DFT results

Ge(111):H (1 H per top Ge), etch step (*Ge)Ge(OH)3 + HCl(g) → *GeH + GeCl(OH)3(g) (HCl breaking the last Ge-Ge back bond), 1.25 nm² surface cell by r²SCAN+rVV10 → Ge–H distance of the newly created bond at the product geometry 1.54 Å